{"compound": "Li3In (110) surface", "space_group": "Fm-3m, No. 225", "system": "t_film = 9.4 Å", "method": "SevenNet-l3i5 (machine-learned potential)", "surface energy [J/m²]": 0.5}
{"compound": "CoAg (11-20) surface", "space_group": "P-6m2, No. 187", "system": "t_film = 6.7 Å", "method": "DFT (r2SCAN)", "work function [eV]": 4.3}